First-principles data

Formula; Method; Interfacial energy [J m-2]
AuCu3 on an AlN(10-10) substrate; r²SCAN; 2.19